1. BaSnScNbO₆ [R3m, no. 160]: SevenNet-0 (machine-learned potential) volume 14.5 Å³/atom
2. YSc₂GaN₄ [Cm, no. 8]: SOGGA11 calculated smallest direct gap 1.562 eV
3. NbAu [P4/mmm]: LAK energy of formation -0.05 eV/atom
4. PbMg4S3Se2 [I4mm]: DFT-PBEsol hole mass (harmonic mean over directions) 0.864 m_e
5. InGa₆P₇ [I4̄m2, no. 119], (110) in-plane biaxial strain of +1%: DFT-r2SCAN volume 21.2 Å³/atom
6. C₁₂H₈AuN₅O₃ [C2, no. 5], (001) in-plane biaxial strain of -0.75%: r2SCAN+D4+SOC (remark: doubtful) hole mass (harmonic mean over directions) 2.173 m_e
7. Ag2GeS2Te [Cmc21]: MACE-MPA-0 (machine-learned potential) bulk modulus 41 GPa
8. ordered HgS₀.₇₅Se₀.₂₅ [P3m1, no. 156]: SevenNet-l3i5 (machine-learned potential) energy of formation -0.15 eV/atom
9. NaAc₂FeS₆ [Fm3̄m, no. 225]: HISS largest spin moment on one atom 3.275 μB
10. LiBa4Nb3O12 [Im-3m]: AM05 (remark: doubtful: it includes the strain energy of another functional's geometry) energy of formation -2.82 eV/atom
11. Au₅NiSb [P4/mmm, no. 123], cell parameters taken from Au₅NiAs: DFT-HSE06 density of states within about 0.2 eV of the Fermi level 0.409 states/eV per atom, shear modulus (Hill average) 23.40 GPa, Young's modulus (Hill average) 66.70 GPa, elastic constant C11 187.2 GPa, elastic constant C12 105.7 GPa, elastic constant C13 152.6 GPa
12. CdCoOS [P4/nmm, no. 129]: CHGNet 0.3.0 (machine-learned potential) shear modulus (Hill average) 13.90 GPa, Young's modulus (Hill average) 37.66 GPa, elastic constant C11 78.44 GPa, elastic constant C12 63.48 GPa, elastic constant C13 21.79 GPa, elastic constant C33 50.10 GPa
13. Mg₂CdSe₂Te [Cmc2₁, no. 36]: PET-MAD-S 1.6 (machine-learned potential) lowest optical phonon at the zone centre (negative if imaginary) 41.83 cm⁻¹
14. TaNbBiO₇F [Amm2, no. 38]: SevenNet-l3i5 (machine-learned potential) lowest optical phonon at the zone centre (negative if imaginary) -289.3 cm⁻¹
15. In5BP3Sb3 [P3m1]: DFT-r2SCAN energy of formation -0.09 eV/atom
16. Nb3Ir [Pm-3n]: LAK density of states within about 0.2 eV of the Fermi level 0.520 states/eV per atom
17. ZnS [P6₃mc, no. 186], pressurized to 2.5 GPa: DFT-HSE06 lattice constant a 3.793 Å, lattice constant c 43.40 Å, density 4.190 g/cm³, mean distance to the nearest neighbour 2.323 Å, shortest distance from Zn to its first shell of neighbours 2.322 Å, longest distance from Zn to its first shell of neighbours 2.328 Å; vs expt.: ZnS (hexagonal, P63mc) at ambient pressure: density 4.087 g/cm³ (298 K)
18. FeAlGe [P4/nmm]: DFT-r2SCAN lattice constant a 3.941 Å, lattice constant c 5.443 Å, density 6.107 g/cm³, mean distance to the nearest neighbour 2.438 Å, shortest distance from Fe to another atom 2.424 Å
19. YAlB₂O₆ [R3̄, no. 148]: DFT-PBEsol energy of formation -3.02 eV/atom
20. HfPtMn [I4mm]: DFT-PBEsol energy of formation -0.48 eV/atom
21. Sm2CN2O2 [P-3m1]: LDA+U largest spin moment on one atom 4.849 μB
22. Ti₄WC₄N [R3̄m, no. 166]: SevenNet-0 (machine-learned potential) volume 10.2 Å³/atom
23. orthorhombic InS: DFT-r2SCAN transverse speed of sound in a polycrystal 2.010 km/s, elastic Debye temperature 227.7 K
24. C₈O₄Se₂ [Pnnm, no. 58], pressurized to 1 GPa: N12 calculated smallest direct gap 1.249 eV
25. BaSr2MgBi2O [I4mm]: DFT-PBEsol density of states within about 0.2 eV of the Fermi level 0.061 states/eV per atom
26. GaAlPAs [P3m1], +3% biaxial strain in the (0001) plane: DD-PBE0 calculated smallest direct gap 1.235 eV
27. Pt₃Ni₂Al [Cmmm, no. 65]: vdW-DF-cx density of states within about 0.4 eV of the Fermi level 1.150 states/eV per atom, spin polarisation near the Fermi level -26.84 %, largest spin moment on one atom 0.547 μB
28. ZrPdAuIn [F-43m]: DFT-r2SCAN energy of formation -0.65 eV/atom
29. Ga₃Al₄N₃As₄ [Imm2, no. 44], +6.75% shear deformation between [010] and [001]: DFT-PBEsol calculated band gap 0.00 eV
30. IrCu₄Al₅ [P4/mmm, no. 123]: DFT-PBEsol volume 13.0 Å³/atom
31. Na₅Co₂S₄Br [I4mm, no. 107]: DFT-PBEsol energy of formation -0.88 eV/atom
32. Fr₃YLu₂S₆ [C2/m, no. 12], pressurized to 4 GPa: DFT-r2SCAN (remark: doubtful) mean electron mass 0.42 m_e